| Crystal | Space group | Theory | Remark | Formation enthalpy [eV atom⁻¹] |
|---|---|---|---|---|
| Ga3 S4 Sb1 | I4/mmm | DFT-LDA | doubtful: it includes the strain energy of another functional's geometry | -0.4 |
| Co1 Rh1 | P6₃/mmc | PET-OMat-S (machine-learned potential) | - | 0.1 |
| In2GaAl2Sb5 | Imm2 | DFT (r2SCAN) | - | -0.2 |
| Ge1 La1 O8 Si1 Ta1 | I4̄m2 | DFT (r2SCAN) | - | -2.8 |